DFT results

Q: What does rev-vdW-DF2 give for Bi1 Sb1 Se2 Te1 in R-3m, No. 166?
A: The directionally averaged hole effective mass (harmonic mean) is 0.193 m_e.

Task: estimate the TASK result for Ba1 O4 Sn3 in P-62c, No. 190.
Answer: directionally averaged hole effective mass (harmonic mean) 0.888 m_e